BiSc3Te6 in Fdd2, orthorhombic / r2SCAN+rVV10 / calculated smallest direct band-gap energy Eg,dir 0.91 eV